Formula & Symmetry & System & Theory & Remark & Result \\
\hline
Ca2Pt3CuAs4 & P-4m2 & V_As^0 (site 1 of 3), 30-atom cell, chemical potentials of the pure elements & PBEsol & doubtful & formation energy E_f 1.01 eV \\
FeCo3 & I4/mmm & (100) facet, 7.0 Å thick film & r2SCAN & - & surface energy σ 2.50 J m⁻² \\
Co3Ni & Pm-3m & - & rev-vdW-DF2 & - & average DOS within approximately ±0.2 eV of the Fermi level 1.090 states/eV per atom; spin polarisation in the vicinity of the Fermi level -72.55 %; largest on-site spin moment 1.635 μB \\
Zr2PdAl & P4/mmm & (110) facet, 8.5 Å thick film & LDA & - & workfunction 3.61 eV \\
NiZn6 & Cmcm & Al substituting for Zn (next to 2 Ni and 7 Zn), 1 in 24 & HSE06 & - & ΔE_sub -0.32 eV \\
La6RuPt2Pd & R3 & V_Pt^0 (next to 6 La and 1 Ru), periodic cell with 30 atoms & PBEsol & - & average DOS within approximately ±0.4 eV of the Fermi level 0.896 states/eV per atom \\
Sr2Zn3Ga5 & P-4m2 & - & HSE06 & doubtful & average DOS within approximately ±0.4 eV of the Fermi level 0.268 states/eV per atom \\
HfPtS3Se & - & P_Se in a sheet, 16.7% P substitution & HSE06 & doubtful & electron affinity 5.27 eV \\